DFT results

According to SevenNet-l3i5 (machine-learned potential), CsInCl3 (space group R-3) has a formation energy from the elements of -1.51 eV atom⁻¹.